Calculated properties

AuBiTe in C2/c, #15
functional: HSE
shortest bond length from Au to its first coordination sphere: 2.736 Å
maximum first-shell bond length around gold: 3.360 Å

gold(III) chloride in P2<sub>1</sub>/c, #14
functional: r²SCAN+D3(BJ)
shortest bond length from Au to its first coordination sphere: 2.258 Å
maximum first-shell bond length around gold: 2.355 Å

rubidium tetrafluoroaurate in P4/mmm, #123, P = 5 GPa
functional: r²SCAN
remark: doubtful
shortest bond length from Au to its first coordination sphere: 1.965 Å

Au<sub>3</sub>La<sub>2</sub>Pd<sub>2</sub> in C2/m, #12
functional: r²SCAN
shortest bond length from Au to its first coordination sphere: 2.800 Å
maximum first-shell bond length around gold: 3.304 Å

ordered Hf<sub>0.5</sub>Ti<sub>1.5</sub>CoAu in Cm, #8
functional: r²SCAN
shortest bond length from Au to its first coordination sphere: 2.703 Å
maximum first-shell bond length around gold: 2.851 Å